{"compound": "orthorhombic TaMo3W4B4", "space_group": "Amm2, no. 38", "method": "PET-OMat-S (machine-learned potential)", "remark": "doubtful: the cell and its end members may not have kept one structure", "mixing energy relative to TaWB and MoWB in the P4/mbm structure [meV per atom]": 6.270}